Calculated properties

[DFT (LDA)] hexagonal BiLiBa [P63/mmc]: hole effective mass (harmonic mean over directions) = 0.135 m0
[rSCAN] monoclinic Si [C2/m], (010) plane strained biaxially by +3.6%, remaining dimensions unchanged: hole effective mass (harmonic mean over directions) = 0.242 m0 [measured: unstrained Si (Fd-3m): hole mass = 0.537 m_e]
[rev-vdW-DF2] bismuthinite (Bi2S3) [Pnma], -1.5% biaxial strain in the (100) plane: hole effective mass (harmonic mean over directions) = 2.382 m0, E_strain = 3.253 meV/atom, half-trace of the in-plane stress tensor (compression negative) = -1.363 GPa
[optPBE-vdW] orthorhombic BrI [Cmcm], (001) biaxial strain, ε = -1% (remark: doubtful: it relaxed to a cell whose proportions differ from the given one's by over 8%): hole effective mass (harmonic mean over directions) = 1.583 m0, E_strain = 0.482 meV/atom, half-trace of the in-plane stress tensor (compression negative) = -0.109 GPa
[DFT-PBEsol] β-CuCNS [R3m]: hole effective mass (harmonic mean over directions) = 0.642 m0
[EV93] triclinic C6H12N2PdS4 [P-1], at a pressure of 1.5 GPa: hole effective mass (harmonic mean over directions) = 2.765 m0
[DFT-r2SCAN] rhombohedral ZrAl2BaO6 [R32]: hole effective mass (harmonic mean over directions) = 1.045 m0
[r2SCAN-L] rhombohedral Li3KS2 [R-3m]: hole effective mass (harmonic mean over directions) = 1.325 m0
[DFT-PBEsol] trigonal La2STeH2 [P-3m1], +2% strain applied along the [1-100] axis (remark: doubtful): hole effective mass (harmonic mean over directions) = 0.633 m0
[r2SCAN+rVV10] monoclinic Pt2TiSe5Te [Cm] (remark: doubtful: the gap is so narrow that the bands may be inverted): hole effective mass (harmonic mean over directions) = 0.657 m0
[DFT-r2SCAN] rhombohedral AgRuF6 [R-3] (remark: doubtful): hole effective mass (harmonic mean over directions) = 1.448 m0
[BLYP] trigonal Nb2SrSe6 [P-31m]: hole effective mass (harmonic mean over directions) = 0.536 m0